First-principles data

formula	symmetry	functional	density of states within about 0.4 eV of the Fermi level [states/eV per atom]	spin polarisation near the Fermi level [%]	largest spin moment on one atom [μB]
MoV3O8	P2/m	r2SCAN+rVV10	0.390	85.21	1.304